A Si dopant on a Se site in MgZn7Se8 (F-43m) (an ordered alloy, on the 16e site with 4 Zn neighbours at a mean 2.47 Å) was studied in r2SCAN, where its Bader charge of the Si atom in charge state +4 equals 0.92 e, its Bader charge of the Si atom in charge state +2 equals 0.49 e, its Bader charge of the Si atom in charge state 0 equals -0.24 e and its Bader charge of the Si atom in charge state -2 equals -0.20 e.
A Si dopant on a Pb site in galena (PbS) (Fm-3m) was studied in r²SCAN+rVV10, where its Bader charge of the Si atom in charge state +2 equals 2.67 e.